Within r2SCAN meta-GGA, TiMo3C4 (#166) is found to have an atomic volume of 10 Å³ per atom.
Within r2SCAN+rVV10, Pt6InTe10 (#194) (no spin) is found to have an atomic volume of 24 Å³ per atom.
Within r2SCAN meta-GGA, FeGaB (#141) is found to have an atomic volume of 11 Å³ per atom.
Ag3Sn5Bi2 (#6) was studied in r2SCAN+rVV10, where its atomic volume equals 30 Å³ per atom.
CuAu-ordered Ga2SbAs was studied in r2SCAN+rVV10, where its atomic volume equals 25 Å³ per atom.
ZnBeSiO4 (I212121) was studied in HSE06 hybrid DFT, where its atomic volume equals 10 Å³ per atom.
CsFeSe2 (#15) was studied in r2SCAN+rVV10, where its atomic volume equals 32 Å³ per atom.
Ti2MnIn (#123) was studied in r2SCAN meta-GGA, where its atomic volume equals 17 Å³ per atom.
Within r2SCAN+rVV10, ZnSn2Sb2 (#141) is found to have an atomic volume of 32 Å³ per atom.
Within r2SCAN+rVV10, CoNi2Zn2P2S2 (#166) is found to have an atomic volume of 15 Å³ per atom.
FeNiP (P-62m) was studied in r2SCAN meta-GGA, where its atomic volume equals 11 Å³ per atom.
Within r2SCAN+rVV10, Mn7As3 (#12) is found to have an atomic volume of 15 Å³ per atom.
Mn3Cu4Te (#38) was studied in r2SCAN meta-GGA, where its atomic volume equals 15 Å³ per atom.
Pt4Ge5 (#36) was studied in r2SCAN meta-GGA, where its atomic volume equals 17 Å³ per atom.
Ba2NiCoN2 (C2/m) was studied in r2SCAN meta-GGA, where its atomic volume equals 21 Å³ per atom.
Ba3Fe2Sc2GePO5 (#107) was studied in r2SCAN meta-GGA, where its atomic volume equals 17 Å³ per atom.